Calculated properties

a single Cu adatom on Si(100)-(2×1), with one Cl on each dimer atom
functional: r2SCAN+rVV10
remark: the adatom is metastable, as it's lower once it enters or rearranges the surface; may depend on the cell and k-mesh
distance to the nearest Cl atom (at its lowest site): 2.25 Å
height above the clean surface's outermost atom (at its lowest site): -0.88 Å
Bader charge (at its lowest site): 0.37 e
magnitude of its Hirshfeld spin moment (at its lowest site): 0.00 μB